DFT results

## trigonal Gd1 La2 O3 (P-3m1, no. 164)
HSE06 results
remark: the magnetic order is undecided
net magnetic moment: 0.00 μB per atom

## tetragonal B1 Cu2 In1 Se4 (I-42m, no. 121)
r2SCAN+rVV10 results
net magnetic moment: 0.00 μB per atom

## orthorhombic Bi1 Rh1 Sm1 (Pnma, no. 62)
r2SCAN+rVV10 results
remark: 4f moments left out
net magnetic moment: 0.00 μB per atom

## tetragonal Al2 Fe5 Ga1 (I4/mmm, no. 139)
OFR2 results
net magnetic moment: 0.62 μB per atom